rev-vdW-DF2 gives the dissociation of adsorbed HI into adsorbed H and I on Ru(0001) with 2.9 preadsorbed CH2CHCH2 per nm² (slab area 1.02 × 10⁻¹⁴ cm² per cell) (remark: this method missed its lab check on clean surfaces' barriers) an activation barrier relative to the adsorbed reactant of 0.19 eV and a reverse activation barrier from the separately adsorbed products of 2.51 eV. r2SCAN+rVV10//rev-vdW-DF2 predicts that the reaction Rh(CH2CHCH2)3* → Rh(CH2CHCH2)2(CH2CHCH)* + H* on Rh(211) precovered with 7.3 CO per nm² (1.78 nm² cell) (remark: the same calculation in rev-vdW-DF2 missed its lab check on clean surfaces' barriers; an adsorbed state may be short-lived; the barrier may be too high, as the path starts above the reactants' lowest state; the slab's lower magnetic state isn't used) has an activation barrier relative to the adsorbed reactant of 0.82 eV. optB88-vdW//rev-vdW-DF2 predicts that the decomposition of adsorbed Ir(Me-amd)(CO)2 into Ir(CH3NC(CH3)NCH2)(CO)2* plus H* on iridium ((111) facet) preloaded with 5.6 NH per square nanometre (1.61 nm² cell, Me-amd: N,N'-dimethylacetamidinate) (remark: the same calculation in rev-vdW-DF2 missed its lab check on clean surfaces' barriers; the layer has a lower arrangement that the search missed; the layer rearranges into a higher form than its reference, and a lower one may exist; the search may have missed a lower arrangement of the layer) has an activation barrier relative to the adsorbed reactant of 0.91 eV, an E_TS − E(gas-phase reactant) of -1.54 eV and a TS energy shift, covered minus clean surface, gas-referenced of 1.30 eV. rev-vdW-DF2 predicts that the reaction MoO2I2* → MoO2I* + I* on Mo(321) precovered with 10.8 H per nm² (1.11 nm² cell) (remark: this method missed its lab check on clean surfaces' barriers; the layer rearranges into a higher form than its reference, and a lower one may exist; it may split as it lands) has an activation barrier relative to the adsorbed reactant of 0.15 eV.